Calculations on interstitial H in amorphous InGaZnO4 of low density (5.53 g/cm³) (168-atom sample no. 2) with r2SCAN (remark: a learned potential made the glass; not checked against measurements) yield a mean energy over all O sites, relative to the most stable form found (charge +1) of 0.93 eV and a standard deviation of the energy over all O sites (charge +1) of 0.35 eV.